| Compound | Space group | Case | Theory | Remark | Result |
|---|---|---|---|---|---|
| 4H-SiC | P63mc | vanadium (V, which isn't a vacancy) on Si's site next to interstitial F, 4H polytype, charge +1, spin 1/2, on the quasi-cubic site of Si, about C1 symmetry, nucleus: Si with 4 C at 1.82 to 1.97 Å and 1 V at 2.57 Å, 2.57 Å from the atom with the most spin | DFT-HSE06 | - | net unpaired spin inside the atomic Voronoi polyhedron 0.012 electrons; l = 0 projected spin population in the atom's PAW sphere 0.002 electrons; atomic p spin population ρp (PAW sphere) -0.004 electrons; d-projected spin magnetization within the atom's PAW sphere 0.008 electrons |
| ferroelectric orthorhombic HfO2 | - | complex of scandium at the hafnium position and the hydrogen interstitial, charge -1, spin 1/2, about C1 symmetry, nucleus: Sc with 7 O at 2.11 to 2.31 Å and 1 H at 2.39 Å, part of the defect, 2.39 Å from the atom with the most spin | r2SCAN on HSE06 geometries | this charge is never the stable one; the electron may be partly the host's own | net unpaired spin inside the atomic Voronoi polyhedron 0.005 electrons |
| GaP (gallium phosphide) | - | complex of oxygen at the phosphorus position and a vacancy on the gallium sublattice, charge -1, spin 1/2, about C1 symmetry, nucleus: P with 4 Ga at 2.36 to 2.41 Å, 7.44 Å from the atom with the most spin | PBEsol on HSE06 geometries | - | net unpaired spin inside the atomic Voronoi polyhedron 0.035 electrons |
| Si | - | complex of substitutional indium and the chromium interstitial, charge +1, spin 2, about Cs symmetry, nucleus: Si with 4 Si at 2.32 to 2.42 Å and 1 Cr at 2.52 Å, 2.52 Å from the atom with the most spin, mean of 2 alike | DFT-HSE06 | - | net unpaired spin inside the atomic Voronoi polyhedron 0.060 electrons; l = 0 projected spin population in the atom's PAW sphere -0.003 electrons; atomic p spin population ρp (PAW sphere) 0.007 electrons; d-projected spin magnetization within the atom's PAW sphere 0.007 electrons |
| hexagonal La2O3 | - | scandium at the lanthanum position, charge +1, spin 1/2, about Cs symmetry, nucleus: La with 7 O at 2.30 to 2.74 Å, 2.74 Å from the atom with the most spin | DFT-HSE06 | - | net unpaired spin inside the atomic Voronoi polyhedron 0.008 electrons; l = 0 projected spin population in the atom's PAW sphere 0.001 electrons; atomic p spin population ρp (PAW sphere) 0.007 electrons; d-projected spin magnetization within the atom's PAW sphere -0.002 electrons; f-projected spin magnetization within the atom's PAW sphere 0.002 electrons |
| beta-Si3N4 | P63/m, No. 176 | mercury at the silicon position, charge -3, spin 1/2, about Cs symmetry, nucleus: Si with 4 N at 1.65 to 1.77 Å, 2.9 Å from the atom with the most spin, mean of 2 alike | DFT-HSE06 | this charge is never the stable one | net unpaired spin inside the atomic Voronoi polyhedron -0.001 electrons; l = 0 projected spin population in the atom's PAW sphere -0.001 electrons; atomic p spin population ρp (PAW sphere) -0.001 electrons |
| HfZrO4 | Pc | La on Hf's site next to Ti on Hf's site, polar orthorhombic phase, Hf and Zr in alternate (001) planes, charge 0, spin 1/2, about C1 symmetry, nucleus: Hf with 7 O at 2.09 to 2.19 Å, 2.13 Å from the atom with the most spin | r2SCAN on HSE06 geometries | a lower, rearranged state exists | net unpaired spin inside the atomic Voronoi polyhedron -0.008 electrons |
| zinc-blende GaAs | F-43m | Ir on Ga's site, charge +1, spin 1/2, about C3v symmetry, nucleus: Ga with 4 As at 2.45 to 2.46 Å, 7.02 Å from the atom with the most spin, mean of 3 alike | PBEsol on HSE06 geometries | sensitive to the k-mesh | net unpaired spin inside the atomic Voronoi polyhedron 0.004 electrons |
| monoclinic ZrO2 | - | complex of aluminum at the zirconium position and silicon at the zirconium position, charge 0, spin 1/2, about C1 symmetry, nucleus: Si with 4 O at 1.64 to 1.66 Å, part of the defect, 2.89 Å from the atom with the most spin | DD-PBE0 on HSE06 geometries | a lower, rearranged state exists | net unpaired spin inside the atomic Voronoi polyhedron -0.005 electrons |
| Ge | - | substitutional magnesium, at the measured lattice, charge -1, spin 1/2, about Cs symmetry, nucleus: Ge with 3 Ge at 2.42 to 2.44 Å and 1 Mg at 2.51 Å, 4.17 Å from the atom with the most spin, mean of 2 alike | DD-PBE0 on HSE06 geometries | not fully relaxed; probably depends on the cell's size; sensitive to the k-mesh | net unpaired spin inside the atomic Voronoi polyhedron 0.029 electrons |
| cassiterite (SnO2) | - | complex of tantalum at the tin position and a vacancy on the tin sublattice, charge -2, spin 1/2, about C1 symmetry, nucleus: Sn with 6 O at 1.93 to 2.12 Å, 2.1 Å from the atom with the most spin | DD-PBE0 on HSE06 geometries | - | net unpaired spin inside the atomic Voronoi polyhedron -0.005 electrons |
| zincblende Si0.5Ge0.5 | - | yttrium at the silicon position, an ordered alloy, charge 0, spin 1/2, about Cs symmetry, nucleus: Ge with 3 Si at 2.37 to 2.39 Å and 1 Y at 2.82 Å, part of the defect and with the most spin | r2SCAN on HSE06 geometries | sensitive to the k-mesh | net unpaired spin inside the atomic Voronoi polyhedron 0.326 electrons |